{"formula": "RuNi2Ga3", "sg": "P4/mmm", "case": "(101) surface, 8.4 Å film", "xc": "GGA-PBEsol", "density of states within about 0.2 eV of the Fermi level [states/eV per atom]": 0.556}
{"formula": "Ni6Pd2N", "sg": "Fm-3m", "case": "(111)-oriented surface, film 4.2 angstroms in thickness", "xc": "HSE", "work function [eV]": 5.06}
{"formula": "PtZrSe2Te2", "sg": "P-3m1", "xc": "rev-vdW-DF2", "density of states within about 0.4 eV of the Fermi level [states/eV per atom]": 0.344}
{"formula": "BaScAgS2Se", "sg": "Cmcm", "xc": "GGA-PBEsol", "bulk modulus [GPa]": 55}
{"formula": "SnIr2LaSb", "sg": "P4/nmm", "xc": "MACE-MPA-0 (machine-learned potential)", "bulk modulus [GPa]": 120}
{"formula": "LiNaB2C2", "sg": "Pmm2", "xc": "WC", "remark": "doubtful: it includes the strain energy of another functional's geometry", "energy of mixing from NaBC and LiBC in the P-6m2 structure [meV/atom]": 29.61}
{"formula": "Ti3NbO8", "sg": "Cm", "xc": "GGA-PBEsol", "density of states within about 0.4 eV of the Fermi level [states/eV per atom]": 0.538}
{"formula": "In3Se", "sg": "R-3m", "case": "(10-10)-oriented surface, film 4.5 angstroms in thickness", "xc": "HSE", "remark": "doubtful", "work function [eV]": 4.20}
{"formula": "alpha-nickel molybdate", "case": "zirconium at the molybdenum position (Zr(Mo)) (site 2 of 2), substitution level 1/4", "xc": "HSE", "lattice constant a [Å]": 9.622, "lattice constant b [Å]": 8.532, "lattice constant c [Å]": 7.725, "mean distance from the doped site to its 4 nearest neighbours [Å]": 1.991, "change in volume per atom [%]": -1.375}
{"formula": "BaAl2Se4", "sg": "Cccm", "xc": "r²SCAN", "calculated band gap [eV]": 3.56}
{"formula": "Sr4Ba5", "sg": "I4/mmm", "xc": "GGA-PBEsol", "volume [Å³ per atom]": 55.0}
{"formula": "MoNi2Si2", "sg": "P4/mbm", "case": "(100) surface, 6.7 Å film", "xc": "r²SCAN", "work function [eV]": 5.15}
{"formula": "KTlCl4", "sg": "I41/a", "case": "(001) surface, 15.1 Å film", "xc": "HSE12s", "calculated smallest direct gap [eV]": 4.106}
{"formula": "Ir4YGe6", "sg": "I-42m", "case": "(100)-oriented surface, film 9.9 angstroms in thickness", "xc": "r²SCAN", "work function [eV]": 4.67}
{"formula": "alpha-molybdic oxide", "sg": "Pnma", "case": "gold at the molybdenum position (Au(Mo)), doped with 25% gold", "xc": "r2SCAN+rVV10", "remark": "doubtful: the moment doesn't fit the electron count, so bands are partly filled on this k-mesh", "net spin moment of the cell [μB]": 1.121, "largest spin moment on one atom [μB]": 0.806}
{"formula": "Al2AsSb", "sg": "Pmc2_1", "case": "neutral aluminum vacancy (V(Al)) (site 2 of 2), vs. pure elements, 64 atoms/cell", "xc": "MACE-MPA-0 (machine-learned potential)", "formation energy [eV]": 2.05}
{"formula": "Al2AuBaGe", "sg": "I4mm", "case": "(100)-oriented surface, film 11.1 angstroms in thickness", "xc": "GGA-PBEsol", "work function [eV]": 3.49}
{"formula": "Sc3C", "sg": "R-3m", "xc": "MACE-MPA-0 (machine-learned potential)", "bulk modulus [GPa]": 61}
{"formula": "BaMgInGa3", "sg": "P3m1", "xc": "optB86b-vdW", "density of states within about 0.4 eV of the Fermi level [states/eV per atom]": 0.491}
{"formula": "Nb4AlSnC2", "sg": "P-6m2", "xc": "GGA-PBEsol", "density of states within about 0.4 eV of the Fermi level [states/eV per atom]": 0.448}
{"formula": "Sr4SbTe2Cl", "sg": "I4/mmm", "xc": "HSE", "calculated smallest direct gap [eV]": 1.798}
{"formula": "Co3Fe", "sg": "P-3m1", "case": "(10-10)-oriented surface, film 10.6 angstroms in thickness", "xc": "HSE", "calculated band gap [eV]": 0.00}
{"formula": "Ca3Zn4", "sg": "Immm", "xc": "GGA-PBEsol", "calculated band gap [eV]": 0.00}
{"formula": "SnKCsF6", "sg": "P3m1", "xc": "r2SCANh", "calculated band gap [eV]": 7.40}
{"formula": "CuIr5MoW5", "sg": "Pm", "xc": "GGA-PBEsol", "density of states within about 0.4 eV of the Fermi level [states/eV per atom]": 0.591}
{"formula": "In5P2As3", "sg": "C2", "case": "tellurium at the phosphorus position (Te(P)), substitution level 1/6", "xc": "MS0", "remark": "doubtful: it includes the strain energy of another functional's geometry", "substitution energy [eV]": 0.68}
{"formula": "ScLaP2", "sg": "R-3m", "xc": "HSE", "remark": "doubtful: it includes the strain energy of another functional's geometry", "formation energy [eV per atom]": -1.68}
{"formula": "AlMoTiN", "sg": "P-3m1", "case": "neutral aluminum on the titanium site (Al(Ti)), 32-atom simulation cell", "xc": "SG4", "density of states within about 0.4 eV of the Fermi level [states/eV per atom]": 0.612}
{"formula": "Cu2AlBSe4", "sg": "I-4", "case": "(100) surface, 13.4 Å film", "xc": "r²SCAN", "calculated smallest direct gap [eV]": 0.934}
{"formula": "Ag2H2F5", "sg": "Immm", "case": "(010)-oriented surface, film 7.2 angstroms in thickness", "xc": "r2SCAN+SOC", "remark": "doubtful: it includes the strain energy of another functional's geometry", "surface energy [J/m²]": 0.18}
{"formula": "In4PtSc5", "sg": "P4/mmm", "case": "(101)-oriented surface, film 9.6 angstroms in thickness", "xc": "r²SCAN", "calculated band gap [eV]": 0.00}
{"formula": "MnW4", "sg": "I4/m", "case": "(100)-oriented surface, film 6.9 angstroms in thickness", "xc": "HSE", "work function [eV]": 4.09}